When C$_{10}$H$_{8}$N$_{2}$ in aqueous solution (singlet; ligand, in any protonation state: 2,2′-bipyridine) is calculated with ωB97M-V/SMD//B3LYP-D4 with no outer waters, the intrinsic atomic orbital charge on the most negative donor atom is -0.40 e.
When C$_{3}$H$_{6}$NO$_{3}$⁻ dissolved in water (singlet, protonated at alcohol O; ligand, in any protonation state: L-serinate) is calculated with ωB97M-V/SMD//B3LYP-D4 with no outer waters, the intrinsic atomic orbital charge on the most negative donor atom is -0.78 e and the intrinsic atomic orbital charge on the most positive H is 0.382 e.
We ran ωB97M-V/SMD//B3LYP-D4 with no outer waters on aqueous C4H3O5³⁻ (singlet; ligand, in any protonation state: L-malate) and found that its intrinsic atomic orbital charge on the most negative donor atom is -1.05 e.
We ran ωB97M-V/SMD//B3LYP-D4 with no outer waters on C$_{2}$H$_{4}$N$_{4}$ in aqueous solution (singlet, protonated at ring N; ligand, in any protonation state: 3-amino-1,2,4-triazole) and found that its intrinsic atomic orbital charge on the most negative donor atom is -0.55 e and its intrinsic atomic orbital charge on the most positive H is 0.373 e.
We ran ωB97M-V/SMD//B3LYP-D4 with no outer waters on aqueous HNCS (singlet, protonated at N; ligand, in any protonation state: thiocyanate) and found that its intrinsic atomic orbital charge on the most negative donor atom is -0.50 e and its intrinsic atomic orbital charge on the most positive H is 0.388 e.